First-principles data

crystal	space group	case	theory	remark	result
trigonal Ti₂Mo₂S₅Te₃	P3m1	neutral V_{S} (site 4 of 5), 36-site supercell	r2SCAN+rVV10	-	density of states within about 0.4 eV of the Fermi level 0.482 states/eV per atom
rhombohedral Sc₄IrNi₂Zn	R-3m	-	AM05	-	density of states within about 0.4 eV of the Fermi level 0.671 states/eV per atom
tetragonal YPt₂Zn	P4/mmm	neutral V_{Pt}, 32-site supercell	r2SCAN+SOC	-	density of states within about 0.4 eV of the Fermi level 0.276 states/eV per atom
orthorhombic W₂Ir₃Co₃	Amm2	Ag_{Ir} (site 1 of 2), substituted fraction x = 1/12	BEEF-vdW	-	density of states within about 0.4 eV of the Fermi level 0.732 states/eV per atom; spin polarisation near the Fermi level -4.99 %; net spin moment of the cell 7.61 μB; largest spin moment on one atom 1.001 μB
Ca2LaIr	Pnma	-	mBEEF	-	density of states within about 0.4 eV of the Fermi level 0.791 states/eV per atom
orthorhombic Fe₈Pt₃Ni	Pmmm	neutral V_{Pt} (next to 10 Fe and 2 Ni), 48-site supercell	DFT-PBEsol	-	density of states within about 0.4 eV of the Fermi level 1.113 states/eV per atom; spin polarisation near the Fermi level -32.16 %; net spin moment of the cell 91 μB; largest spin moment on one atom 2.752 μB
orthorhombic Sc₅SbBi₄	Immm	-	DFT-PBEsol	-	density of states within about 0.4 eV of the Fermi level 0.233 states/eV per atom
tetragonal MgCu₂SnSe₄	P-42m	I_{Se}, doped with 12.5% iodine	vdW-DF-C09	-	density of states within about 0.4 eV of the Fermi level 0.212 states/eV per atom
tetragonal Pt₂PdAu₉	P4/mmm	-	hybrid DFT (HSE06)	-	density of states within about 0.4 eV of the Fermi level 0.274 states/eV per atom
Mn2Fe3Co	P3m1	Zn substituting for Co, 1 in 6	DFT-PBEsol	-	density of states within about 0.4 eV of the Fermi level 1.161 states/eV per atom; spin polarisation near the Fermi level 49.89 %; net spin moment of the cell 63.94 μB; largest spin moment on one atom 2.411 μB
orthorhombic TaRhSi	Pnma	-	DFT-PBEsol	doubtful: the average over energy may be far from the value at the Fermi level itself, and can even change the other way	density of states within about 0.4 eV of the Fermi level 0.341 states/eV per atom
monoclinic La₃Pd₂Ni₇	C2/m	Au_{Pd}, substituted fraction x = 1/6	DFT-PBEsol	-	density of states within about 0.4 eV of the Fermi level 0.757 states/eV per atom